Formula, Symmetry, System, Method, Density of states within about 0.2 eV of the Fermi level [states/eV per atom], Spin polarisation near the Fermi level [%], Largest spin moment on one atom [μB]
LaCoPtSi2 (lanthanum cobalt platinum silicide), P4/nmm, keeping the LaIrPtSi2 lattice, HSE03, 0.437, -3.43, 1.111